First-principles data

VTaMo2O10 in P4mm, #99 | WC | density of states N(E) averaged over approximately EF ± 0.4 eV: 0.264 states/eV per atom | spin polarization ratio near the Fermi energy: -5.44 % | largest on-site spin moment: 0.706 μ_B
Sr2CaLaIr in P4/mmm, Ni substituting for Ir, 1 in 6 | r²SCAN+rVV10 | density of states N(E) averaged over approximately EF ± 0.4 eV: 0.774 states/eV per atom
filled skutterudite ThPt4Ge12 | OFR2 | density of states N(E) averaged over approximately EF ± 0.4 eV: 0.455 states/eV per atom
Ta5V2C7 in R-3m, #166, W dopant on a Ta site (W_Ta) (site 3 of 3), with 20% tungsten | GAM | density of states N(E) averaged over approximately EF ± 0.4 eV: 0.438 states/eV per atom
NbTeS in P2/m, #10 | r²SCAN+D3(BJ) | density of states N(E) averaged over approximately EF ± 0.4 eV: 0.512 states/eV per atom | mixing energy relative to NbTe2 and NbS2 in the P-3m1 structure: -5.943 meV atom⁻¹
Ti4CoRu5Ir2Al4 in I4mm, #107, pair in the close arrangement | HSE06 | density of states N(E) averaged over approximately EF ± 0.4 eV: 0.150 states/eV per atom
C11b Cr2Al in I4/mmm, #139, Y dopant on a Cr site (Y_Cr), 1 of 18 replaced | HSEsol | density of states N(E) averaged over approximately EF ± 0.4 eV: 0.457 states/eV per atom
NbCo4Ni in F-43m, #216, W dopant on a Nb site (W_Nb), 1 of 4 replaced | HISS (remark: doubtful: the cells may be in different spin or electronic states, so their differences needn't come from the stated change) | density of states N(E) averaged over approximately EF ± 0.4 eV: 0.442 states/eV per atom | spin polarization ratio near the Fermi energy: -31.29 % | cell spin magnetic moment: 25.21 μ_B | largest on-site spin moment: 2.009 μ_B
Sc2BiS in R-3m, #166, Cl dopant on a S site (Cl_S), 1 of 7 replaced | LDA | density of states N(E) averaged over approximately EF ± 0.4 eV: 0.515 states/eV per atom
Hf3AlN in Cmcm, #63 | r²SCAN | density of states N(E) averaged over approximately EF ± 0.4 eV: 0.462 states/eV per atom
La2CoPd3Ge4 in P4mm, #99, Y dopant on a La site (Y_La) (18-fold site), 1 of 8 replaced | r²SCAN | density of states N(E) averaged over approximately EF ± 0.4 eV: 0.606 states/eV per atom
Y2Ni3Cu in P63/mmc, #194 | HISS | density of states N(E) averaged over approximately EF ± 0.4 eV: 0.364 states/eV per atom
Ni7Si in Fm-3m, #225 | LDA | density of states N(E) averaged over approximately EF ± 0.4 eV: 1.359 states/eV per atom | spin polarization ratio near the Fermi energy: -28.13 % | largest on-site spin moment: 0.468 μ_B
TiMo3S2Te6 in P3m1 | LDA | density of states N(E) averaged over approximately EF ± 0.4 eV: 0.317 states/eV per atom
Ce3AlC in R-3m, #166 | r²SCAN | density of states N(E) averaged over approximately EF ± 0.4 eV: 1.180 states/eV per atom | spin polarization ratio near the Fermi energy: 42.20 % | largest on-site spin moment: 0.672 μ_B
Sr2Zn3Al4Si in P-4m2, #115, neutral interstitial Zn (Zn_i), simulation box of 30 atoms | PBEsol | density of states N(E) averaged over approximately EF ± 0.4 eV: 0.313 states/eV per atom
Ca2PtAu in P4/mmm, #123, In dopant on an Au site (In_Au), 1 of 8 replaced | optB88-vdW | density of states N(E) averaged over approximately EF ± 0.4 eV: 0.436 states/eV per atom
AgCu2I4 in P-42m, #111, neutral interstitial I (I_i), simulation box of 28 atoms | r²SCAN-L | density of states N(E) averaged over approximately EF ± 0.4 eV: 0.781 states/eV per atom
MnFe2PtNi2 in Pm, Li substituting for Ni (next to 6 Fe, 2 Mn, 3 Ni and 1 Pt), 8.33% Li | PBEsol | density of states N(E) averaged over approximately EF ± 0.4 eV: 0.968 states/eV per atom | spin polarization ratio near the Fermi energy: -11.78 % | largest on-site spin moment: 3.220 μ_B
InFeF3 in Pm-3m, #221, Hg dopant on an In site (Hg_In), 1 of 8 replaced | PBEsol | density of states N(E) averaged over approximately EF ± 0.4 eV: 0.655 states/eV per atom | spin polarization ratio near the Fermi energy: -100 % | cell spin magnetic moment: 33 μ_B | largest on-site spin moment: 3.623 μ_B
Mg6Pd2Zn in P-3m1, #164, Sn dopant on a Mg site (Sn_Mg) (next to 3 Mg, 3 Pd and 1 Zn), 1 of 24 replaced | AM05 | density of states N(E) averaged over approximately EF ± 0.4 eV: 0.306 states/eV per atom
Ru5CoAl6 in P4/mmm, #123, neutral Ru monovacancy (V_Ru) (site 1 of 3), simulation box of 24 atoms | HISS | density of states N(E) averaged over approximately EF ± 0.4 eV: 0.419 states/eV per atom
hexagonal close-packed Ni, Ir at a substitutional site (Ir_Ni), with 6.25% iridium | OFR2 | density of states N(E) averaged over approximately EF ± 0.4 eV: 1.581 states/eV per atom | spin polarization ratio near the Fermi energy: -61.27 % | cell spin magnetic moment: 10.22 μ_B | largest on-site spin moment: 0.710 μ_B
Au2CuSn4 in C2/m, #12 | PBEsol | density of states N(E) averaged over approximately EF ± 0.4 eV: 0.382 states/eV per atom
Mn4CrSe8 in R-3m, #166 | MGGAC | density of states N(E) averaged over approximately EF ± 0.4 eV: 0.293 states/eV per atom | spin polarization ratio near the Fermi energy: 99.12 % | largest on-site spin moment: 4.351 μ_B
CdO in Fm-3m, Lu substituting for Cd, 6.25% Lu | r²SCAN | density of states N(E) averaged over approximately EF ± 0.4 eV: 0.038 states/eV per atom
TaNb2AlB8 in P6/mmm, #191, C dopant on a B site (C_B) (site 2 of 2), 1 of 32 replaced | r²SCAN+SOC | density of states N(E) averaged over approximately EF ± 0.4 eV: 0.253 states/eV per atom
RuAl6 in Cmcm, Hg substituting for Al (site 3 of 3), 1 in 24 | HSE06 | density of states N(E) averaged over approximately EF ± 0.4 eV: 0.219 states/eV per atom
Sr2MnFeO6 in P4/mmm, #123, neutral O monovacancy (V_O) (next to 1 Fe and 1 Mn), simulation box of 40 atoms | r²SCAN | density of states N(E) averaged over approximately EF ± 0.4 eV: 0.080 states/eV per atom | spin polarization ratio near the Fermi energy: 66.16 % | cell spin magnetic moment: 29.99 μ_B | largest on-site spin moment: 3.698 μ_B
Ru2Co2Cu4Al7Cd in Imm2, #44, pair in the middle configuration | OFR2 | density of states N(E) averaged over approximately EF ± 0.4 eV: 0.330 states/eV per atom
ScZr2Al in P4/mmm, #123, Hf dopant on a Zr site (Hf_Zr), with 6.25% hafnium | HSE06 | density of states N(E) averaged over approximately EF ± 0.4 eV: 0.856 states/eV per atom
HfZr2 in P-62m, Ta substituting for Zr (next to 6 Hf and 6 Zr), 25% Ta | MS0 | density of states N(E) averaged over approximately EF ± 0.4 eV: 1.153 states/eV per atom